compound & symmetry & system & theory & mean atomic volume [Å³ per atom] \\
\hline
LiRuF6 & P312 & +2.4% biaxial strain in the (0001) plane & r²SCAN-L & 12 \\